PET-OMat-S (machine-learned potential) gives BaHgF4 in R-3m a volume of 17.8 Å³/atom. GGA-PBE gives NbMoO5 in Amm2 (under biaxial strain of -2.25% in the (001) plane) (remark: doubtful) a magnetic moment of 0.03 μB/atom. GGA-PBEsol predicts that AgCu3O2 in R-3m (remark: doubtful) has a static dielectric constant of 11.2. GGA-PBE predicts that a sheet of TaWTe4 has a density of states within about 0.2 eV of the Fermi level of 0.658 states/eV per atom.